Calculated properties

HSE03 predicts that monoclinic N₃SO₂F (fluorosulfuryl azide) [Cc] (at 1.5 gigapascals) has a computed smallest direct gap of 5.820 eV.
PET-OMat-S (machine-learned potential) gives rhombohedral Li₂Ni₃Si [R3̄m] a shear modulus (Hill average) of 59.02 GPa, a Young's modulus (Hill average) of 150.8 GPa, an elastic constant C11 of 191.7 GPa, an elastic constant C12 of 66.61 GPa, an elastic constant C13 of 72.45 GPa and an elastic constant C33 of 210.2 GPa.